Calculated properties

Task: estimate the r2SCAN-D4/SMD//B3LYP-D4 result for the aqueous cleavage of the Ge-O bond of Ge(OH)3-OSiH3 (a cluster model of SiGe's oxide) by water (4 further explicit waters, in pure water, associative path) (remark: this method missed its lab check).
Answer: effective activation Gibbs energy at 25 °C (maximum rise above the lowest preceding minimum, reactants included) 35.7 kJ/mol and per-bond log10 TST rate (rate in s⁻¹) in water alone at T = 25 °C 6.5

Q: What does ωB97M-V/C-PCM//B3LYP-D4 give for water-induced Ge–Si bond scission in aqueous Ge(SiH3)(OH)2-SiH3 (a molecular model of SiGe) (cluster-continuum, 1 added explicit waters, pure H2O, direct pathway without adduct intermediate) (remark: this method missed its lab check; ωB97M-V's barriers for Ge and SiGe are far above those from measured etch rates)?
A: The effective activation Gibbs energy at 25 °C (maximum rise above the lowest preceding minimum, reactants included) is 167.6 kJ/mol and the per-bond log10 TST rate (rate in s⁻¹) in water alone at T = 25 °C is -16.6.

Q: What does PBE0-D3(BJ)/SMD//B3LYP-D4 give for Si–Ge bond cleavage in SiH(GeH3)(OH)-GeH3 (a cluster model of SiGe) by NH2O⁻ in aqueous solution (plus 3 explicit H2O, etchant conc. 1 M, proceeding associatively on a path other than the lowest found) (remark: this method missed its lab check; ωB97M-V's barriers for Ge and SiGe are far above those from measured etch rates)?
A: The effective activation Gibbs energy at 25 °C (maximum rise above the lowest preceding minimum, reactants included) is 51.9 kJ/mol.

Task: estimate the LC-ωPBE-D3(BJ)/SMD//B3LYP-D4 result for aqueous-phase scission of the hafnium–oxygen bond in Hf(OH)2F-OHf(OH)3 (a molecular model for HfO2) by H2O2 (whose oxygen–oxygen bond stays intact) (microsolvated by 3 additional H2O, etchant at 1 M, associative route (new group binds the metal first), not the lowest identified) (remark: this method missed its lab check; the metal has fewer neighbors than in many solids, so may react far more easily than its film; the metal may hold too few waters; ωB97M-V's barriers on metals are below measured ones; forms with a further bridge, which can be much lower, were left out).
Answer: effective activation Gibbs energy at 25 °C (maximum rise above the lowest preceding minimum, reactants included) 69.2 kJ/mol

Q: What does LC-ωPBE-D3(BJ)/SMD//B3LYP-D4 give for Si–N bond cleavage by H3PO4 together with H3O⁺ in the silicon nitride cluster model SiF3-N(SiH3)2 in aqueous solution (3 additional explicit water molecules, 1 M preassociated etchant, associative pathway) (remark: this method missed its lab check; ωB97M-V's Si-N barriers are far below those from measured etch rates)?
A: The effective activation Gibbs energy at 25 °C (maximum rise above the lowest preceding minimum, reactants included) is 40.6 kJ/mol and the log10 of the pseudo-first-order Eyring rate constant per bond in s⁻¹ at 25 °C and 1 mol/L preassociated etchant is 5.7.

Q: What does ωB97M-V/SMD//B3LYP-D4 give for the aqueous cleavage of the Y-O bond of Y(OH)F(H2O)-OY(OH)2(H2O) (a cluster model of Y2O3) by OH⁻ (3 further explicit waters, etchant at 1 mol/L, hydrolysis) (remark: this method missed its lab check; the metal has fewer neighbors than in many solids, so may react far more easily than its film; the metal may hold too few waters; ωB97M-V's barriers on metals are below measured ones; forms with a further bridge, which can be much lower, were left out)?
A: The effective activation Gibbs energy at 25 °C (maximum rise above the lowest preceding minimum, reactants included) is 35.2 kJ/mol and the log10 of the Eyring rate constant per bond (s⁻¹) at 25 °C and 1 M etchant is 6.6.

Q: What does r2SCAN-D4/SMD//B3LYP-D4 give for the aqueous-phase oxidation of In(OH)2(H2O)-SbH2 (a model cluster for InSb) with Br2 at the In-Sb bond (microsolvated by 3 additional waters, etchant at 1 mol L⁻¹, alternative to the lowest-energy path found, oxidation in a single step) (remark: this method missed its lab check; the metal has fewer neighbors than in many solids, so may react far more easily than its film; the metal may hold too few waters; ωB97M-V's barriers on metals are below measured ones)?
A: The effective activation Gibbs energy at 25 °C (maximum rise above the lowest preceding minimum, reactants included) is 0.0 kJ/mol.

Task: estimate the PBE0-D3(BJ)/SMD//B3LYP-D4 result for the aqueous oxidation of the Si-P bond of Si(OH)3-PH2 (a cluster model of phosphorus-doped silicon) by H2O2 (3 further explicit waters, etchant at 1 mol/L, multistep oxidation) (remark: this method missed its lab check; a lower path may exist).
Answer: effective activation Gibbs energy at 25 °C (maximum rise above the lowest preceding minimum, reactants included) 94.5 kJ/mol and log10 of the Eyring rate constant per bond (s⁻¹) at 25 °C and 1 M etchant -3.8

Q: What does ωB97M-V/SMD//B3LYP-D4 give for Ge–Si bond cleavage in Ge(OH)F2-SiH3 (a cluster model of SiGe) by HF in aqueous solution (1 M etchant, 3 more waters treated explicitly, associative channel) (remark: this method missed its lab check; ωB97M-V's barriers for Ge and SiGe are far above those from measured etch rates)?
A: The effective activation Gibbs energy at 25 °C (maximum rise above the lowest preceding minimum, reactants included) is 193.7 kJ/mol, the log10 of the Eyring rate constant per bond (s⁻¹) at 25 °C and 1 M etchant is -21.1 and the log10 k_Eyring (second order, per bond, k in L mol⁻¹ s⁻¹, dilute limit, 25 °C) is -21.1.

Task: estimate the ωB97M-V/SMD//B3LYP-D4 result for the aqueous cleavage of the Ge-Ge bond of GeH3-GeH3 (a cluster model of germanium) by NH2O⁻ (3 more waters included explicitly, 1 mol dm⁻³ etchant, proceeds directly with no adduct) (remark: this method missed its lab check; ωB97M-V's barriers for Ge and SiGe are far above those from measured etch rates).
Answer: effective activation Gibbs energy at 25 °C (maximum rise above the lowest preceding minimum, reactants included) 114.1 kJ/mol, log10 of the Eyring rate constant per bond (s⁻¹) at 25 °C and 1 M etchant -7.2 and log10 k_Eyring (second order, per bond, k in L mol⁻¹ s⁻¹, dilute limit, 25 °C) -7.2

Task: estimate the PBE0-D3(BJ)/SMD//B3LYP-D4 result for Si-Si oxidation in the Si(SiH3)3-SiH3 silicon cluster model by H2SO5(aq) (3 extra waters included explicitly, relative to the preassociated etchant at 1 M, single-step oxidation path) (remark: this method missed its lab check; another saddle is lower in this method).
Answer: effective activation Gibbs energy at 25 °C (maximum rise above the lowest preceding minimum, reactants included) 119.2 kJ/mol and log10 of the pseudo-first-order Eyring rate constant per bond in s⁻¹ at 25 °C and 1 mol/L preassociated etchant -8.1

Q: What does LC-ωPBE-D3(BJ)/SMD//B3LYP-D4 give for aqueous-phase oxidation of the Si-Si bond of SiH3-SiH3 (Si cluster model) by HO2⁻ (1 explicit waters beyond the reactants, c(etchant) = 1 mol/L, multistep oxidation) (remark: this method missed its lab check; with so few waters the barrier may be far off)?
A: The effective activation Gibbs energy at 25 °C (maximum rise above the lowest preceding minimum, reactants included) is 60.9 kJ/mol and the log10 of the Eyring rate constant per bond (s⁻¹) at 25 °C and 1 M etchant is 2.1.

Q: What does PBE0-D3(BJ)/SMD//B3LYP-D4 give for the wet-etch step in which F⁻ breaks the Si-N bond of SiF2-NH in ring SiF2NH(SiH2NH)3, a cluster representing silicon nitride, in water (1 M etchant, 3 more waters treated explicitly, associative channel) (remark: this method missed its lab check; ωB97M-V's Si-N barriers are far below those from measured etch rates)?
A: The ΔG‡(25 °C, largest rise from reactants or any earlier minimum, incl. off-path) is 67.0 kJ/mol and the log10 of the Eyring rate constant per bond (s⁻¹) at 25 °C and 1 M etchant is 1.1.

Task: estimate the ωB97M-V/SMD//B3LYP-D4 result for the aqueous cleavage of the Si-O bond of Si(OH)3-OB(OH)3⁻ (a cluster model of borosilicate glass) by HF with H3PO4 (1 M pre-complexed etchant, +3 explicit H2O, associative route, alternative to the lowest route found) (remark: this method missed its lab check).
Answer: effective activation Gibbs energy at 25 °C (maximum rise above the lowest preceding minimum, reactants included) 55.0 kJ/mol

Q: What does r2SCAN-D4/SMD//B3LYP-D4 give for Ti–O bond cleavage in Ti(OH)3-OTi(OH)3 (a cluster model of TiO2) by HF in aqueous solution (with 6 extra explicit water molecules and 1 M etchant, route where the new group first attaches to the metal) (remark: this method missed its lab check; the metal has fewer neighbors than in many solids, so may react far more easily than its film; the metal may hold too few waters; ωB97M-V's barriers on metals are below measured ones; forms with a further bridge, which can be much lower, were left out)?
A: The effective activation Gibbs energy at 25 °C (maximum rise above the lowest preceding minimum, reactants included) is 46.1 kJ/mol and the log10 of the Eyring rate constant per bond (s⁻¹) at 25 °C and 1 M etchant is 4.7.

Task: estimate the PBE0-D3(BJ)/SMD//B3LYP-D4 result for Si–O bond cleavage in SiF3-OSiH3 (a cluster model of SiO2) by HF2⁻ in aqueous solution (1 M etchant plus 3 more explicit water molecules, associative channel, second alternative to the lowest channel identified) (remark: this method missed its lab check; rough, as a constrained structure stands in for a saddle).
Answer: effective activation Gibbs energy at 25 °C (maximum rise above the lowest preceding minimum, reactants included) 33.3 kJ/mol